DFT results

Formula & Symmetry & Case & Method & Remark & Migration barrier [eV] & Migration volume (positive if pressure raises the barrier) [Å³] & Slope of the migration barrier with tensile biaxial strain in the (001) plane [meV/%] & Slope of the migration barrier with tensile strain under uniaxial stress along [100] [meV/%] \\
\hline
rutile tin dioxide & P4$_2$/mnm, No. 136 & migration of the Pt interstitial, path: the lowest for long-range travel along one line, charge +2 & r2SCAN & not checked against measurements & 1.10 & -0.3 & -21 & -4 \\